Calculated properties

* N2O* → NO* + N* on Ru(0001) at a precoverage of 1.3 COD per nm², 1.59 nm² cell, cod: 1,5-cyclooctadiene: rev-vdW-DF2 (remark: this method missed its lab check on clean surfaces' barriers; the clean surface's value is doubtful; the clean surface's cell may differ in width) energy of the transition state less that on the clean surface, both relative to the gas -0.14 eV
* diamond (carbon), W at a substitutional site, total spin moment of 1 μB in the -1 charge state and 0 μB in the -2 charge state, with a metastable structure in the -1 charge state: DD-r2SCAN (remark: such values missed their lab check) emission width at 0 K (electron capture at charge -1) 0.29 eV, emission width at 0 K (hole capture at charge -2) 0.22 eV